Simulation summary

## free-standing (101) slab of polar orthorhombic (Pca21) ZrO2 with 16 cation layers, polar axis along c, clean surfaces, labeled by the as-cut polarization
r²SCAN+rVV10 results
remark: this method missed its lab check; the film left that phase as it relaxed, and what it became depends on the search
interlayer relaxation between cation layers 13 and 14 relative to the bulk (numbered from the positive polar surface): -3.9 %
interlayer relaxation between cation layers 14 and 15 relative to the bulk (numbered from the positive polar surface): 12.2 %
interlayer relaxation between cation layers 15 and 16 relative to the bulk (numbered from the positive polar surface): -18.1 %

## free-standing (101) slab of polar orthorhombic (Pca21) Hf0.5Zr0.5O2 with 16 cation layers, adsorbate-free, polar along c, Hf and Zr ordered in alternate layers
r²SCAN+rVV10 results
remark: this method missed its lab check; it may have no barrier to the lower form; only metastable
interlayer relaxation between cation layers 13 and 14 relative to the bulk (numbered from the positive polar surface): 3.2 %
interlayer relaxation between cation layers 14 and 15 relative to the bulk (numbered from the positive polar surface): 6.5 %
interlayer relaxation between cation layers 15 and 16 relative to the bulk (numbered from the positive polar surface): -11.6 %